DFT results

Formula, Symmetry, Functional, Remark, Formation energy [eV atom⁻¹]
Ba10SrLa, I4/mmm, MACE-MPA-0 (machine-learned potential), -, 0.05
Ca2Ni3, "P-3m1, trigonal", PBEsol, -, -0.12
LaAl2Sb, P4/mmm, r2SCAN, -, -0.44
K3O4Sr2Tl, "Cm, monoclinic", rVV10, -, -1.86
ordered Sn0.375Si0.625, "R3m, rhombohedral", r2SCAN+rVV10+SOC, -, 0.16
ordered ZnS0.2Se0.8, "I-4m2, tetragonal", r2SCAN+D3(BJ)-ATM, -, -0.87
CuSe2O5, C2/c, rVV10, not the ground state, -0.79
MnSbTi, "P4/nmm, tetragonal", r2SCAN, -, -0.24